Compound & System & Method & Remark & Vertical distance from cation layer 1 to cation layer 2, counted from the face where the vacuum level is higher [Å] & Vertical distance from cation layer 2 to cation layer 3, counted from the face where the vacuum level is higher [Å] & Vertical distance from cation layer 3 to cation layer 4, counted from the face where the vacuum level is higher [Å] & Vertical distance from cation layer 4 to cation layer 5, counted from the face where the vacuum level is higher [Å] \\
\hline
Pca2_1 HfO$_{2}$ (010) slab in vacuum (5 cation layers) & polar axis along c, clean surfaces & r²SCAN+rVV10 & not checked against measurements; it may have no barrier to the lower form; only metastable & 2.253 & 2.690 & 2.511 & 2.633 \\